DFT results

the aqueous cleavage of the Si-H bond of Si(SiH3)3-H (a cluster model of silicon) by water (helped by F⁻), 3 further explicit waters, etchant at 1 mol/L, associative path by ωB97M-V/SMD//B3LYP-D4 (remark: this method missed its lab check) → ΔG of the reactant complex vs. separated reactants (25 °C) 25.4 kJ/mol, Gibbs activation energy ΔG‡ of TS1 measured from the separate reactants (2 H transfers with formation of the Si-O bond, 25 °C) 109.8 kJ/mol, Gibbs free energy change for forming the intermediate adduct from the separated reactants at 25 °C 98.5 kJ/mol, Gibbs free energy of TS2 (Si–H bond cleavage with H transfer) relative to the separated reactants at 25 °C 130.6 kJ/mol, G(product complex) − G(separated reactants) at 25 °C -17.8 kJ/mol
aqueous oxidation of the Si-Si bond of SiH(OSiH3)2-SiH3 (a cluster model of silicon's native oxide) by peracetic acid, explicit solvation by 3 extra waters, 1 molar etchant, oxidation in more than one elementary step by ωB97M-V/C-PCM//B3LYP-D4 (remark: this method missed its lab check) → ΔG of the reactant complex vs. separated reactants (25 °C) 36.7 kJ/mol, Gibbs activation energy ΔG‡ of TS1 measured from the separate reactants (2 H transfers with formation of the Si-O bond, 25 °C) 79.6 kJ/mol, Gibbs free energy change for forming the intermediate adduct from the separated reactants at 25 °C 73.7 kJ/mol, Gibbs free energy of TS2 (Si–O bond formation, Si–Si and O–O bond cleavage, 2 H transfers) relative to the separated reactants at 25 °C 91.8 kJ/mol, G(product complex) − G(separated reactants) at 25 °C -526.3 kJ/mol
the aqueous cleavage of the Si-N bond of Si(NH2)3-NHBH2 (a cluster model of SiBN) by water (helped by H3PO4), 3 further explicit waters, etchant at 1 mol/L by ωB97M-V/SMD//B3LYP-D4 (remark: this method missed its lab check) → ΔG of the reactant complex vs. separated reactants (25 °C) -10.8 kJ/mol, G(product complex) − G(separated reactants) at 25 °C -92.0 kJ/mol
the aqueous cleavage of the Si-O bond of SiF3-OSiH3 (a cluster model of SiO2) by HF, 3 further explicit waters, etchant at 1 mol/L, associative path by LC-ωPBE-D3(BJ)/SMD//B3LYP-D4 (remark: this method missed its lab check) → ΔG of the reactant complex vs. separated reactants (25 °C) 26.5 kJ/mol, Gibbs activation energy ΔG‡ of TS1 measured from the separate reactants (2 H transfers with formation of the Si-F bond, 25 °C) 37.8 kJ/mol, ΔG(INT1, adduct) at 25 °C relative to separated reactants 0.5 kJ/mol, free energy of the second transition state (Si–O bond formation and hydrogen transfer) with respect to the isolated reactants at 25 °C 23.2 kJ/mol, relative free energy at 25 °C of the adduct formed as the second intermediate, with the sum of the isolated reactants set to zero 11.8 kJ/mol, ΔG(INT3, adduct) vs. separated reactants at 25 °C 0.6 kJ/mol